compound  space group  case  theory  N(E) within ~0.4 eV of EF [states/eV per atom]  electron spin polarization in an energy window around EF [%]  cell spin magnetic moment [μB]  highest spin magnetic moment among all atomic sites [μB]
FePd2Ni5  No. 55  neutral Fe-on-Ni antisite (site 3 of 3), 32-site supercell  DFT-r2SCAN  0.858  -68.07  33.42  3.311